First-principles data

Q: What does PET-MAD-S 1.6+D3(BJ) (machine-learned potential) give for ordered Cd₀.₆Hg₀.₄Te (R3m)?
A: The shear modulus (Hill average) is 9.99 GPa, the Young's modulus (Hill average) is 27.69 GPa, the elastic constant C11 is 58.25 GPa, the elastic constant C12 is 33.63 GPa, the elastic constant C13 is 29.11 GPa and the elastic constant C33 is 64.02 GPa.